Simulation summary

tetragonal SrPtAgGa2 (P4/nmm), (100) surface, 6.6 Å slab by HSE12s -> WF 3.62 eV
tetragonal BaPd2Ag4 (I4/mmm), (100) surface, 10.5 Å slab by r2SCAN+SOC -> WF 3.55 eV
Hf2Au3, (110)-oriented slab, ~7 Å thick by LDA -> WF 4.63 eV
rhombohedral Ru4Ir (R-3m), (10-11) surface, 4.6 Å slab by LDA -> WF 5.13 eV